| Formula | Space group | System | Theory | Result |
|---|---|---|---|---|
| V3B4 | Immm | (100) surface, 5.9 Å film | LDA | vacuum work function 4.89 eV |
| Al1 As2 In2 P1 | Cm | (010)-oriented surface, 6.2 Å film | LDA | electron affinity (EA) 4.99 eV |
| thallium metavanadate | Pbcm | (010)-oriented surface, 21.9 Å film | PBEsol | ionization potential 6.94 eV |
| K3 Na1 O6 Te2 | P$\bar{3}$ | - | r2SCAN | formation enthalpy -1.66 eV atom⁻¹ |
| tin antimonide | I$\bar{4}$m2 | - | PBE | formation enthalpy 0.04 eV atom⁻¹ |
| PbFCl-type calcium hydride bromide | - | two-dimensional crystal, 1 layer | HSE06@PBE | electron affinity (EA) 1.89 eV |
| lutetium oxyfluoride | R$\bar{3}$m | (0001)-oriented surface, 18.6 Å film | LDA | surface formation energy 1.30 J m⁻² |
| Ce1 P2 Rh2 | P4/nmm | - | PBE | atomic volume 16.7 Å^3/atom |